Computed values

La2Ir3CuGa4 (P-4m2) (biaxially strained by +2% in the (110) plane) was studied in HSEsol, where its cell volume per atom equals 19 Å³ per atom.